DFT results

[MACE-MPA-0 (machine-learned potential)] Mn2As2Se5S3 (P1) (remark: doubtful: it includes the strain energy of another functional's geometry): ΔE_mix vs. C2/m MnAsSe4 and C2/m MnAsS4 = -3.395 meV per atom